compound & space group & case & functional & remark & result & expt. \\
\hline
RhSi₄O₁₀ & #130 & - & BEEF-vdW & - & reciprocal of the direction-averaged inverse hole effective mass 3.280 mₑ; largest local spin magnetic moment μ_spin 1.694 μB & - \\
SiC & #156 & - & DFT-r2SCAN & - & reciprocal of the direction-averaged inverse hole effective mass 0.548 mₑ; median energy of optical transitions 8.005 eV & SiC (alpha, wurtzite, P63mc): hole mass = 1 m_e (300 K) \\
BaSrRhH₅ & #44 & -2.4% uniaxial strain along [100] & DFT-r2SCAN & doubtful & reciprocal of the direction-averaged inverse hole effective mass 1.909 mₑ & - \\
ZrTiS6 & P-1 & - & r²SCAN+D3(BJ) & doubtful & reciprocal of the direction-averaged inverse hole effective mass 0.752 mₑ & - \\
C₆H₁₂N₂O₈ & #2 & - & r²SCAN+D3(BJ)-ATM & doubtful & reciprocal of the direction-averaged inverse hole effective mass 3.064 mₑ & - \\
La₂YLuO₆ & #6 & - & DFT-r2SCAN & doubtful & reciprocal of the direction-averaged inverse hole effective mass 4.901 mₑ & - \\
RbLiH₂Br₂Cl₂ & #5 & +2.4% uniaxial strain along [010] & DFT-r2SCAN & - & reciprocal of the direction-averaged inverse hole effective mass 1.593 mₑ & - \\
Ga₂Al₈P₄Sb₅As & #5 & +2% biaxial strain in the (001) plane & DFT-r2SCAN & - & reciprocal of the direction-averaged inverse hole effective mass 0.218 mₑ; E_strain 6.480 meV per atom; mean in-plane stress σ_∥ (positive = tensile) 2.057 GPa & - \\
Rb2Ag2HfS4 & C222 & - & DFT-PBEsol & - & reciprocal of the direction-averaged inverse hole effective mass 0.835 mₑ; G_VRH 13.23 GPa; E_VRH 34.10 GPa; Poisson's ratio ν_H in the Hill approximation 0.289; polycrystalline longitudinal sound velocity 3.031 km s⁻¹ & - \\
C₂H₈N₄O₃ & #14 & at 1 GPa & TASK & doubtful & reciprocal of the direction-averaged inverse hole effective mass 4.035 mₑ & - \\
Ga₃Al₅PAs₇ & #6 & on the lattice of In3Al5PAs7 & DFT (LDA) & - & reciprocal of the direction-averaged inverse hole effective mass 0.118 mₑ & - \\
C₁₀H₆Ga₂F₄N₄ & #12 & +3% uniaxial strain along [001] & rVV10 & doubtful & reciprocal of the direction-averaged inverse hole effective mass 3.458 mₑ & - \\